| Compound | Space group | Method | Result |
|---|---|---|---|
| Ga2 Ge1 Sr1 Zn1 | Imm2 | r2SCAN meta-GGA | density of states at the Fermi energy 0.20 per eV per atom |
| Cd3 O6 S1 | P-1 | HSE06 hybrid DFT | calculated Eg 3.16 eV |
| Pd2 Rh1 Zn3 Zr3 | P-62m | r2SCAN meta-GGA | interband imaginary permittivity ε″ at 0.5 eV 116; interband imaginary permittivity ε″ at 0.75 eV 42; interband imaginary permittivity ε″ at 1 eV 36; interband imaginary permittivity ε″ at 1.25 eV 21; interband imaginary permittivity ε″ at 1.5 eV 13; interband imaginary permittivity ε″ at 2 eV 21 |
| KFeCl2F | P4/mmm | r2SCAN+U | me* (DOS) 1.1 m0; effective density of states at the conduction band edge at room temperature 2.7e+19 per cm³; energy separation to the next conduction band of the same spin 0.34 eV; valence-band hole effective mass 6.8 m0; hole DOS mass mdh 12 m0; effective density of states in the valence band at room temperature 1e+21 per cm³ |
| Ge4 Hf1 Sc1 | Amm2 | r2SCAN meta-GGA | shear modulus 72.4 GPa; Young's modulus (Y) 175 GPa; Poisson ratio (ν) 0.21; mass density 7.87 g cm⁻³; bulk modulus −V(∂P/∂V) 98.4 GPa; A^U 0.37 |
| Os3 Re1 | P6_3/mmc | r2SCAN meta-GGA | mean atomic volume 14.2 A^3/atom |
| CaMg2WO6 | R3 | HSE06 hybrid DFT | calculated minimum direct band gap 4.95 eV; calculated Eg^SOC 4.77 eV; calculated smallest same-k valence-to-conduction gap with SOC 4.81 eV |
| Ba1 Ni2 O8 P2 | R-3 | HSE06 hybrid DFT | calculated minimum direct band gap 5.60 eV |